Calculated properties

According to transition-state theory on ωB97M-V//r²SCAN+rVV10, the reaction Hf(NEtMe)4 → HfC12H32N4(H)* (in which the surface's O-H bond parts, with what it took from the surface in brackets; Hf(NEtMe)4 = tetrakis(ethylmethylamido)hafnium) on amorphous HfO2 with 6.7 OH per nm² (1.19 nm² cell, gas at 10 Pa) (remark: r2SCAN+rVV10 missed its lab check on sticking probabilities; crowded by its periodic images; includes a rearrangement of the surface; one patch of a glass that a learned potential made; with estimated vibrations) has a log10(k/s⁻¹) from the adsorbed state at 250 °C of 6.1.

According to transition-state theory on r²SCAN+rVV10, the reaction Mo(CO)6 → Mo(CO)5* + CO* at a full inhibitor layer of bis(dimethylamino)dimethylsilane (bound by SiMe2(NMe2)2 → SiC4H12N* + C2H6N*; 1.1 per nm²), less one molecule per cell, on pristine (100) surface of TiN (1.78 nm² slab cell, gas phase at 10 Pa) (remark: not checked against measurements; from a constrained structure, not a true saddle; its electronic state is in doubt; the product can fall back, so it assumes a further step that takes 1 s; with estimated vibrations) has a log10 of the net rate per site in s⁻¹ at 150 °C, ignoring competing reactions of 3.1, a log10 of the net rate per site in s⁻¹ at 250 °C, ignoring competing reactions of 2.4 and a log10 of the net rate per site in s⁻¹ at 350 °C, ignoring competing reactions of 1.5.